Computed values

Crystal  Space group  Theory  Mass density [g/cm3]  Average nearest-neighbour interatomic distance [angstrom]  a-axis lattice constant [angstrom]  Lattice parameter c [angstrom]  Average of the 13 shortest interatomic distances from the Zn site [angstrom]
Ti2Zn2C  R-3m  DFT (r2SCAN)  5.666  2.335  3.018  26.59  2.934